| compound | space group | case | functional | remark | surface energy [J/m²] |
|---|---|---|---|---|---|
| orthorhombic Pt₃Fe₁₃ | Amm2 | (011) surface | DFT (r2SCAN) | - | 2.28 |
| tetragonal AcNaS₂ | I4₁/amd | (001) surface | r2SCAN+rVV10 | - | 0.54 |
| rhombohedral Fe₃MnSi₄ | R3 | (0001) surface | DFT (r2SCAN) | - | 2.13 |
| Na2MgCl4 | Pbam | (111) surface | DFT (r2SCAN) | - | 0.26 |
| orthorhombic Y₃GeSe₂ | Immm | (001) surface | DFT (r2SCAN) | - | 0.87 |
| orthorhombic V₂Mg₃O₈ | Cmce | (131) surface | DFT (r2SCAN) | - | 0.96 |
| monoclinic Bi₅InHg₂ | Cm | (311̄) surface | r2SCAN+rVV10 | perhaps lowered by a distortion | 0.44 |
| TiPN3 | C2/c | (22-1) surface | DFT (r2SCAN) | - | 1.45 |
| Ga8As7P | F-43m | (110) surface | DFT (r2SCAN) | - | 0.74 |
| cooperite (PtS) | - | (100) surface | DFT (r2SCAN) | - | 1.10 |
| tetragonal ZnSiBi₂ | I4̄2d | (213) surface | r2SCAN+rVV10 | - | 0.65 |
| rhombohedral CoV₈ | R3̄ | (123̄2) surface | DFT (r2SCAN) | - | 2.79 |